NiCl* → Ni* + Cl* bond scission on Si-terminated NiSi$_2$ (111) pre-covered with 15.6 Ni nm⁻² (surface cell area 1.15 nm²) was studied in r2SCAN+rVV10//rev-vdW-DF2 (remark: the same calculation in rev-vdW-DF2 missed its lab check on clean surfaces' barriers; the saddle has no imaginary mode on a rigid slab), where its activation barrier from the adsorbed reactant equals 0.81 eV and its reverse activation barrier from the separately adsorbed products equals 0.14 eV.

Within RPBE//rev-vdW-DF2, the reaction Si2H6* → 2 SiH3* on Ir(111) precovered with 2.5 Me-amd per nm² (1.61 nm² cell, Me-amd: N,N'-dimethylacetamidinate) (remark: a bond is so stretched that an adsorbate may be little more than its pieces; the path may rise further; only an estimate, as no saddle converged) is found to have a reverse activation barrier from the separately adsorbed products of 4.32 eV.

A Pt atom occupying a Ti lattice site in rutile (TiO$_2$) (charge +1, spin 1/2, about C1 symmetry, nucleus: Ti with 6 O at 1.82 to 2.12 Å, 2.12 Å from the atom with the most spin) was studied in r2SCAN on HSE06 geometries (remark: not checked against measurements), where its quadrupole coupling eQVzz/h of ⁴⁷Ti equals -22.3 MHz.

The V_N–P complex in HfN (Fm-3m) (P neighboring 6 Hf, incl. N vacancy formation, μ_P from P2(g), μ_N from pure N) was studied in r2SCAN (remark: not checked against measurements), where its solution energy (without zero-point energy) equals 2.74 eV and its solution energy (with zero-point energy) equals 2.81 eV.

The open step along [11-2] on the N-ended (111) surface of TiN (Fm-3m) (unreconstructed, one layer high, from the vicinal (243) surface with terraces 8.9 Å wide, second lowest-energy edge termination in PBEsol at midway chemical potentials, whose least coordinated atom is N with 2 neighbours, stoichiometric) was studied in RPBE on rescaled PBEsol geometries (remark: such dipoles came out smaller than the few measured ones), where its step dipole moment per period (positive if it lowers the work function) equals 0.745 D.

InAs (F-43m) with Ti on 3.12% of the In sites (5.6×10²⁰ cm⁻³) (periodic array of neutral dopants, at the undoped r2SCAN+rVV10 lattice, site symmetry -42m, no spin-orbit coupling) was studied in LAK on r2SCAN geometries (remark: not checked against measurements; another form is close in energy, and other methods may prefer it), where its magnetic moment per dopant equals 1 μB, its magnetic moment on Ti equals 0.85 μB and its magnetic moment on Ti's neighbors equals -0.08 μB.

Within r2SCAN molecular dynamics, one impact of a neutral 15 eV Ar atom on Si(100)-(2×1) surface with all dimers doubly occupied by Br (one per dimer atom) (normal-incidence trajectory aimed 0.1 Å off the centre of the widest gap between topmost atoms, 1.90 Å from Si 1.2 Å below the top and 0.15 Å from Si 2.5 Å below the top, slab at 0 K) (remark: not checked against measurements; the total energy wasn't well conserved; one trajectory, not a mean) is found to have a kinetic energy of the reflected Ar of 0.52 eV and a share of its energy that the reflected Ar keeps of 3.5 %.

Within r2SCAN, a Rh atom occupying a Ga lattice site in ordered Ga$_{0.75}$Al$_{0.25}$P (P-43m) (atomically ordered alloy) (remark: this charge state isn't settled) is found to have a Bader charge of the Rh atom (defect charge 0) of 0.00 e and a Bader charge of the Rh atom (defect charge -1) of 0.04 e.

An O atom (neighbours Ga at 1.87 Å (which has 4 O), Ga at 1.92 Å (5 O), In at 2.10 Å (6 O); 2.48 Å from the defect) at an O vacancy (charge +2; the missing O was bonded to 1 In and 2 Ga; nearest metals Ga at 2.1 Å, In at 2.2 Å, Ga at 2.6 Å, Ga at 2.8 Å and In at 3.6 Å) in a-In-Ga-O (cation ratio In:Ga = 2:1) (1 eV line broadening, absolute energy scale set by the measured peak of ZnO) was studied in LAK with a full core hole on r2SCAN geometries (remark: such values missed their lab check; a learned potential made the glass; includes a lasting rearrangement of the glass), where its onset of the O K-edge absorption (where the cross-section reaches 0.25 Mb) equals 532.06 eV, its centroid of the O K-edge absorption (over 528 to 548 eV) equals 538.71 eV, its peak energy of the O K-edge absorption (1st of 3 peaks) equals 534.2 eV, its peak energy of the O K-edge absorption (2nd of 3 peaks) equals 538.7 eV and its peak energy of the O K-edge absorption (3rd of 3 peaks) equals 542.0 eV.

Within HSE06-D3(BJ) on r2SCAN+rVV10 geometries, a 180°-rotated stack of monolayer CdCl$_2$ on monolayer SnSe$_2$ with AbC CbA registry (stacking listed bottom to top, anions in uppercase, layers strained to a common in-plane lattice constant) (remark: not checked against measurements) is found to have an electrostatic potential step (vacuum above minus below) of 38.7 mV.

The band of the symmetric Hf-O stretch of O bonded to Hf and three La (mixed with the La-O stretch of O bonded to Hf and three La; one mode per cell) at the reacting site after the step O-H* + O-HfCl3* → (O)2HfCl2* + HCl (earlier: HfCl4 binds at O-H and loses Cl as HCl) on hydroxylated hexagonal La$_2$O$_3$(0001) surface with 10.0 OH/nm² (cell area 1.2 nm²) was studied in r2SCAN+rVV10 (remark: one of several forms of this termination; the product may have lower forms), where its mean length of the stretching bonds equals 2.001 Å, its Cartesian force constant between the bond's two atoms (along the bond) equals 11.3 eV/Å² and its share of the named motion in the band equals 46 %.

Within r2SCAN, NbN (Fm-3m) (compression ∥ [100], all other σ$_{ij}$ = 0) (remark: not checked against measurements; in r2SCAN the structure is unstable, or nearly so, even before it's strained; earlier instabilities weren't tested) is found to have an ideal compressive strength (first peak of the true stress) of 431.2 GPa, an engineering compressive strain at the peak stress of 23.5 % and a ratio of the ideal strength to the Young's modulus of 0.665.

Within r2SCAN, an O atom (bonded to 3 Ga at 1.84 to 1.96 Å) in a-In-Ga-O (cation ratio In:Ga = 1:2) (melt-quench model no. 6, without defects) (remark: such values missed their lab check; a learned potential made the glass) is found to have a quadrupole coupling C_Q of ¹⁷O of 6.02 MHz and a field-gradient asymmetry η of 0.31.

Cd on Ga's site next to S on N's site in wurtzite GaN (P63mc) (in its lowest form at each charge) was studied in HSE06 (remark: not checked against measurements), where its relaxation volume (charge +1, Fermi level at the valence band top) equals 20.4 Å³, its relaxation volume (charge +1, Fermi level at the conduction band bottom) equals 26.5 Å³, its slope of the formation energy with tensile biaxial strain in the (001) plane (charge +1, Fermi level at the valence band top) equals -362 meV/%, its slope of the formation energy with tensile strain under uniaxial stress along [100] (charge +1, Fermi level at the valence band top, minimum over orientations) equals -144 meV/% and its slope of the formation energy with tensile strain under uniaxial stress along [100] (charge +1, Fermi level at the valence band top, maximum over orientations) equals -99 meV/%.

Within HISS, an O vacancy with 2 F atoms added near the interface between Al$_2$O$_3$ and In$_{0.5}$Ga$_{0.5}$As(110) (distance to interface 1: 0.3 Å, in the a-Al$_2$O$_3$ that adjoins the (110)-oriented top surface of In$_{0.5}$Ga$_{0.5}$As there) (remark: one site in one model; shallow levels aren't counted) is found to have a stable charge across the gap of In0.5Ga0.5As of 0.00 e.

F migration along the coincidence-lattice interface of Rh(111) with Si-terminated 3C-SiC(111) (4:3 surface unit cells, twist angle 30°, in-plane strain in SiC of 0.7% and 0.7%) was studied in PBEsol (remark: the same calculation in r2SCAN missed its lab check; an idealized interface), where its migration barrier of the pair of substitutional F and a vacancy on Rh sites (along [-101]) equals 2.36 eV, its migration barrier of the pair of substitutional F and a vacancy on Rh sites (along [1-21]) equals 2.36 eV, its migration barrier of the interstitial F (along [-101]) equals 0.70 eV and its migration barrier of the interstitial F (along [1-21]) equals 0.70 eV.

A hydroxyl's H at interstitial H (charge +1) in amorphous Ga-Zn oxide (Ga:Zn = 1:2) was studied in HSE06 on r2SCAN geometries (remark: such values missed their lab check, which had only other elements; a learned potential made the glass; most sites include a lasting rearrangement of the glass), where its size of the quadrupole coupling C_Q of ²H (mean over 27 sites) equals 0.237 MHz, its size of the quadrupole coupling C_Q of ²H (lowest of 27 sites) equals 0.120 MHz, its size of the quadrupole coupling C_Q of ²H (highest of 27 sites) equals 0.295 MHz, its scatter (1σ) of the size of the quadrupole coupling C_Q of ²H (over 27 sites) equals 0.046 MHz, its size of the quadrupole coupling C_Q of ²H (mean over the 7 sites where its O is bonded to 1 Ga and 1 Zn) equals 0.213 MHz and its size of the quadrupole coupling C_Q of ²H (mean over the 6 sites where its O is bonded to 1 Ga and 2 Zn) equals 0.208 MHz.

Within r2SCAN, interstitial O in amorphous In-Ga-Zn oxide (In:Ga:Zn = 2:3:1) (at a site where it rests at charge 0 as a peroxide ion, with O bonded to Ga at 1.90 Å, In at 2.16 Å, and O bonded to Ga at 1.94 Å, Zn at 2.18 Å, Fermi level at the conduction band minimum, against ½O2) (remark: a learned potential made the glass; not checked against measurements, and a related check on crystals missed; a single hole may be bound too weakly; one site in one model; includes a lasting rearrangement of the glass) is found to have a formation energy (charge -1) of -0.47 eV.

N adatom on free-standing monolayer GaSe was studied in rev-vdW-DF2, where its most stable charge with Fermi level in mid gap equals 0.00 e.

Ru in place of one Al atom in the top plane of the Al-terminated NiAl(100) surface was studied in BEEF-vdW on rescaled rev-vdW-DF2 geometries (remark: the same calculation in rev-vdW-DF2 missed its lab check on pure metals), where its segregation energy (from the like site 5.7 Å deep, negative if this site is favored) equals -1.31 eV.

MoBr$_4$ on Si-terminated tetragonal MoSi$_2$(112) in the presence of preadsorbed iodine (5.6 × 10¹⁴ atoms/cm²) (surface cell area 1.24 nm²) was studied in r2SCAN+rVV10//rev-vdW-DF2 (remark: the same calculation in rev-vdW-DF2 missed its lab check on clean surfaces; the surface itself rearranges; the layer rearranges into a higher form than its reference, and a lower one may exist; it may split as it lands; the search may have missed a lower arrangement of the layer), where its change in adsorption energy from the clean surface (positive if weaker) equals 2.79 eV.

Within r2SCAN+rVV10, the band of the rock of CH3 bonded to N (the highest in wavenumber of 3 such; 3 modes per cell) at the reacting site after the step Zr-O-H* + Hf(NMe2)4 → Zr-O-Hf(NMe2)3* + HNMe2 (earlier: ZrCl4 binds at O-H and loses Cl as HCl, then H2O replaces the grafted group's Cl with OH, releasing HCl (three times)) on (101) surface of α-cristobalite SiO$_2$ with 4.9 Q³ silanols/nm² (cell area 1.6 nm²) (remark: the product may have lower forms) is found to have a share of the named motion in the band of 68 %.

the O-O-bond-conserving cleavage of the Si-N bond of Si(NH$_2$)$_3$-N(SiH$_3$)$_2$ by H$_2$O$_2$ in water (cluster model of silicon nitride) (1 M etchant, 3 more waters treated explicitly, associative channel, distinct from the lowest-lying path found) was studied in ωB97M-V/C-PCM//B3LYP-D4 (remark: this method missed its lab check; ωB97M-V's Si-N barriers are far below those from measured etch rates), where its Gibbs energy barrier at 25 °C (largest rise from the reactants or any minimum reached first) equals 85.1 kJ/mol.

Pd (Fm-3m) ((111)[-1-12] shear loading, all other σ$_{ij}$ = 0) was studied in r2SCAN (remark: a lower, probably false magnetic state was set aside; past the first instability in r2SCAN), where its distance between the Pd-Pd neighbours that the load stretches most (at 10.5% shear strain) equals 2.856 Å, its distance between the Pd-Pd neighbours that the load stretches most (at 14% shear strain) equals 2.901 Å, its distance between the Pd-Pd neighbours that the load stretches most (at 17.5% shear strain) equals 2.953 Å, its distance between the Pd-Pd neighbours that the load stretches most (at 21% shear strain) equals 3.010 Å, its distance between the Pd-Pd neighbours that the load stretches most (at 21.9% shear strain) equals 3.024 Å and its distance between the Pd-Pd neighbours that the load stretches most (at 22.8% shear strain) equals 3.038 Å.

The Si–Si complex (Si$_\text{Hf}$–Si$_\text{Hf}$) in monoclinic HfO$_2$ (spin-polarized, total moment 0 μB at charge state -2 and 1 μB at charge state -3, not the lowest-energy structure but a metastable one at charge state -2) was studied in r2SCAN (remark: a lower electronic state was found; one charge is never the lowest (negative U); the pair isn't bound at some charges; one charge would lose its carrier to a band; such values missed their lab check), where its relaxation energy (charge -2, from the geometry of charge -3) equals 1.78 eV.

cyclo[CH(SiI$_3$)CHCHCHCH] adsorbed on the mixed Si/Ti termination of C54-TiSi$_2$(131), axes labelled a < b < c was studied in r2SCAN+rVV10//rev-vdW-DF2 (remark: the same calculation in rev-vdW-DF2 missed its lab check on binding energies; some starts fell apart, so it may be short-lived), where its harmonic free energy of adsorption at 10 Pa (200 °C) equals -0.78 eV, its harmonic free energy of adsorption at 10 Pa (300 °C) equals -0.47 eV and its harmonic free energy of adsorption at 10 Pa (400 °C) equals -0.16 eV.

Within ωB97M-V/SMD//B3LYP-D4, H$_3$O⁺-accompanied HF cleavage of the Si-N bond of Si(OH)$_2$-NH in the Si(OH)$_2$NH(SiH$_2$NH) ring (aq, silicon nitride cluster) (3 additional explicit water molecules, 1 M preassociated etchant, associative pathway) (remark: this method missed its lab check) is found to have a Gibbs energy of the reactant complex relative to the separated reactants (25 °C) of -13.3 kJ/mol.

Within r2SCAN, an O vacancy near the interface of amorphous Al2O3 on ZnO(11-20) (3.8 Å into the ZnO from interface 1, total charge 0, reaction: the O vacancy + H2 → 2 H on its cations) (remark: one path at one site in one model; only H's modes are counted; not checked against measurements) is found to have a zero-point correction to the forward barrier (with hydrogen) of -0.149 eV, a zero-point correction to the forward barrier (with deuterium) of -0.106 eV, a zero-point correction to the reverse barrier (with hydrogen) of -0.072 eV, a zero-point correction to the reverse barrier (with deuterium) of -0.051 eV, a zero-point correction to the reaction energy (with hydrogen) of -0.077 eV and a zero-point correction to the reaction energy (with deuterium) of -0.054 eV.

Within PBEsol ΔSCF on r2SCAN+rVV10 geometries, a surface Ge atom (bonded to 3 Ge, and to N of the adsorbate; 0.5 Å below the adsorbate-free surface's top heavy atom) beside the adsorbed product of the step NH3 → NH2* + H* (NH3 dissociates at a bond to H) on clean Ge(100)-p(2×2) with buckled dimers (adsorption density 0.78 nm⁻²) (remark: a 3p hole stands in for the 3d one; the product may have lower forms) is found to have a core-level Ge 3d5/2 binding energy (from the vacuum level of the adsorbate-free surface, calibrated to one measured line) of 34.05 eV and a core-level Ge 3d5/2 binding-energy shift (relative to the substrate's own line) of 0.23 eV.

Within ωB97M-V//ωB97X-D3(BJ), the gas-phase reaction MoO₂F₂ + (CH₃)₂NNH₂ → MoO₂(CH₃N(CH₃)NH)F + HF (remark: this method missed its lab check on transition metals' reaction enthalpies) is found to have a reaction enthalpy at 298 K of 5.5 kJ/mol, a Gibbs energy of reaction at 100 °C and 1 bar of 19.3 kJ/mol, a Gibbs energy of reaction at 200 °C and 1 bar of 22.8 kJ/mol, a Gibbs energy of reaction at 300 °C and 1 bar of 26.1 kJ/mol and a Gibbs energy of reaction at 400 °C and 1 bar of 29.2 kJ/mol.

The C–O complex (C$_\text{B}$–O$_\text{N}$) in h-BN (P6$_3$/mmc) (at the measured lattice, charge 0, Cs symmetry, atom: the defect's C, with 2 N as neighbours) was studied in r2SCAN, where its single-atom (Einstein) wavenumber (stiffest axis, with all other atoms held) equals 894 cm-1, its single-atom (Einstein) wavenumber (middle axis, with all other atoms held) equals 852 cm-1 and its single-atom (Einstein) wavenumber (softest axis, with all other atoms held) equals 575 cm-1.

Within CCSD(T)//ωB97X-D3(BJ), the gas-phase ligand exchange TaH(CH3)2Cl2 + BH3 → TaH2(CH3)Cl2 + BH2CH3 (remark: not checked against measurements) is found to have a reaction enthalpy at 298 K of -1.7 kJ/mol.